## MnCrTeSeI (space group Pnma)
r2SCAN+rVV10 results
volume: 25.6 Å^3/atom

## ScPtSi (space group P$\bar{6}$2m, #189)
r2SCAN results
mass per unit volume: 8.94 g/cm^3
atomization energy per atom: 5.95 eV atom⁻¹
electronic density of states at the Fermi level N(E$_F$): 0.281 per eV per atom